Computed values

| compound | space group | case | functional | remark | result | lab value |
|---|---|---|---|---|---|---|
| wurtzite indium antimonide (10-10) surface | - | slab thickness = 4.0 Å | PW91 | - | ionisation energy 4.7 eV | InSb (F-43m): ionisation energy = 4.77 eV (photothreshold) |
| TiRuSi | Pnma | - | DFT-PBE | - | lattice parameter along the a axis 6.101 Å; cell length b 3.957 Å; c-axis length 7.242 Å | - |
| AlB3N3P (010) surface | Cm | slab thickness = 4.2 Å | vdW-DF-C09 | doubtful: it includes the strain energy of another functional's geometry | surface formation energy 1.7 J/m² | - |
| VRuCoNiSi8 | Cm | - | MS2 | doubtful: it includes the strain energy of another functional's geometry | formation energy per atom -0.1 eV atom⁻¹ | - |
| TaNbCN | P3m1 | Ti_{Ta}, substituted fraction x = 1/9 | PET-OMAD-S (machine-learned potential) | - | ΔE_sub -0.7 eV | - |
| TaNbC2 | P4/mmm | (110) surface, 4.4 Å film | DFT (LDA) | - | work function 3.7 eV | - |
| PtSSe | - | two-dimensional crystal | DFT-PBEsol | doubtful | electron affinity χ 4.8 eV | - |
| HfSiSn2O8 | Immm | - | SevenNet-0 (machine-learned potential) | - | atomic volume 11 Å³ per atom | - |
| Bi2Sb2SeTe5 | Cm | two-dimensional crystal, 1L nanosheet | PBE+D3(BJ) | - | average nearest-neighbor distance ⟨d_NN⟩ 3.024 Å; separation of the outermost nuclei along the surface normal 7.500 Å; lattice parameter along the a axis 4.253 Å; cell length b 7.364 Å | - |
| CuAu-ordered Ga2SbAs | P-4m2 | Va_{Sb}×, 32-atom supercell | DFT (r2SCAN) | - | theoretical largest spacing between adjacent energy levels near the Fermi level 0.355 eV; theoretical HOMO-LUMO energy gap ΔE_HL 0.000 eV | undoped GaAs0.5Sb0.5 (alloy, F-43m): band gap = 0.81 eV |
| clinosafflorite (cobalt diarsenide) | - | (001)-oriented surface, slab thickness = 10.6 Å | DFT-PBEsol | - | surface formation energy 1.2 J/m² | - |
| palladium monosilicide (001) surface | P4/nmm | slab thickness = 15.1 Å | DFT-PBE | - | work function 4.2 eV | - |
| SnGe2STe2 (010) surface | Cm | slab thickness = 6.3 Å | DFT-PBE | - | surface formation energy 0.3 J/m² | - |
| Bi5Si3 | Pm-3m | - | DFT-PBEsol | - | formation energy per atom 0.4 eV atom⁻¹ | - |
| AuGaO3 | Cc | (010) surface, 18.8 Å film | HSE06@PBE | - | theoretical electronic band gap 2.7 eV | - |
| B1 scandium nitride | - | C_{N}, substituted fraction x = 1/16 | DFT (LDA) | doubtful | density of electronic states g(E) within roughly 0.4 eV on either side of the Fermi level 0.129 states/eV per atom | - |
| gallium antimonide | - | (110)-oriented film, thickness ~11 Å, As replacing the outermost Sb atoms | HSE06@PBE | - | ionisation energy 4.9 eV | - |
| ZrTiGe2 | Amm2 | (010) surface, 5.8 Å film | DFT-PBEsol | doubtful: it includes the strain energy of another functional's geometry | surface formation energy 1.8 J/m² | - |
| Mg2Sb2Se3S3 | - | two-dimensional crystal | DFT-PBE | doubtful | ionisation energy 5.9 eV | - |
| InGaNAs | R3m | - | DFT-PBE | doubtful: it includes the strain energy of another functional's geometry | formation energy per atom 0.0 eV atom⁻¹ | - |
| HfTaSe2Te2 | Pm | - | PBE+D3(BJ) | - | density of electronic states g(E) within roughly 0.2 eV on either side of the Fermi level 0.451 states/eV per atom | - |
| SnSi2Ge3 | P3m1 | neutral Si vacancy (site 2 of 2), 24-atom cell, from the pure elements | WC | doubtful: it includes the strain energy of another functional's geometry | E_form 2.2 eV | - |
| Ge2BiSbTeSe4 | Cm | - | DFT-PBEsol | - | crystal density 6.388 g cm⁻³; average nearest-neighbor distance ⟨d_NN⟩ 2.673 Å; lattice parameter along the a axis 12.72 Å; cell length b 5.766 Å; c-axis length 9.100 Å; angle between the a and c axes of the conventional cell 134.3 ° | - |
| HfZr2N3 (001) surface | Immm | slab thickness = 4.8 Å | PET-OMAD-S (machine-learned potential) | - | surface formation energy 2.8 J/m² | - |
| Tl2BiSbTe4 | P-1 | Cd_{Tl}, substituted fraction x = 1/8 | PBE+rVV10L | doubtful: it includes the strain energy of another functional's geometry | ΔE_sub 0.6 eV | - |
| Co7AuIn4 | P2/m | Al_{In} (next to 1 Au, 10 Co and 3 In), substituted fraction x = 1/8 | DFT (r2SCAN) | - | density of electronic states g(E) within roughly 0.4 eV on either side of the Fermi level 0.681 states/eV per atom; degree of spin polarisation around E_F -53.54 %; total spin moment m_s of the cell 21.06 μB; highest spin magnetic moment among all atomic sites 2.215 μB | - |
| MgCd2Se3 (10-10) surface | P6_3mc | slab thickness = 11.3 Å | DFT-PBE | - | ionisation energy 5.8 eV | - |
| lithium metasilicate (110) surface | Cmc2_1 | slab thickness = 14.0 Å | rigid-ion Morse (force field) | - | surface formation energy 1.0 J/m² | - |
| h-MgO | P63/mmc | (0001) surface, 10.6 Å film | DFT-PBE | - | electron affinity χ 2.2 eV | MgO (rocksalt, Fm-3m): electron affinity = 0.85 eV (300 K) |
| Ag3AuIn4N4I4 | C2 | - | PET-MAD-S 1.6 (machine-learned potential) | - | shear modulus (VRH average) 16.06 GPa; Young's modulus E in the Hill approximation 43.91 GPa; highest zone-center phonon frequency of the computed cell 626.5 cm-1; mixing enthalpy with respect to I212121 AgInNI and I212121 AuInNI -3.190 meV atom⁻¹ | - |
| CsCl-type SiRu | Pm-3m | neutral Ru vacancy, 32-atom cell, Ru-rich | DFT-PBEsol | - | E_form 2.3 eV | - |
| indium monotelluride | P6_3/mmc | two-dimensional crystal, 1L nanosheet | MACE-MPA-0+D3(BJ) (machine-learned potential) | - | formation energy per atom -0.2 eV atom⁻¹ | - |